PET-OMat-S (machine-learned potential) run on rutile (TiO2) finished: bulk modulus B0 = 210 GPa; vs expt.: bulk modulus 211.5 GPa (rutile, adiabatic)
PBEsol run on In3As2Sb (space group Imm2, #44) finished: bulk modulus B0 = 51 GPa
MACE-MPA-0 (machine-learned potential) run on Ni2Pt3Co5 (space group P2/m, #10) finished: bulk modulus B0 = 228 GPa
PBEsol run on half-Heusler TaFeSb (space group F-43m) finished: bulk modulus B0 = 192 GPa